orthorhombic CdK2O2 (Pbcn, orthorhombic), cesium-for-potassium substitution, 1 in 16 / AM05 (remark: doubtful: it includes the strain energy of another functional's geometry) / substitution energy E_sub: 0.12 eV
triclinic Al3GaIn2Sb6 (P1, triclinic), neutral antimony vacancy (site 3 of 3), 36-atom cell / HSE / theoretical largest spacing between adjacent energy levels near the Fermi level: 0.231 eV / theoretical highest occupied to lowest unoccupied eigenvalue gap: 0.000 eV
tetragonal Mo5W2 (I4/mmm, tetragonal) / vdW-DF3-opt1 / theoretical band gap: 0.00 eV
tetragonal LaMg2Zn4 (I4/mmm, tetragonal) / r²SCAN / unit cell dimension a: 6.958 angstrom / lattice constant c: 5.598 angstrom / calculated density: 5.503 g/cm³ / average distance from each atom to its closest neighbor: 2.723 angstrom / shortest interatomic distance: 2.595 angstrom
TaNbSi2P2 (P4mm), neutral Ta vacancy, 24-atom cell, from the pure elements / DFT-LDA (remark: doubtful: it includes the strain energy of another functional's geometry) / defect formation energy: 4.39 eV
Ca2AlBiO6 (P21/c) / HSEsol / theoretical band gap: 3.33 eV
tetragonal Mo2Ta3 (I4/mmm, tetragonal) / r²SCAN / density of states within about 0.2 eV of the Fermi energy: 0.849 states/eV per atom
trigonal Mo2N4RuTi (11-20) surface (P-3m1, trigonal), 4.3 Å film / GGA-PBEsol / work function φ: 3.99 eV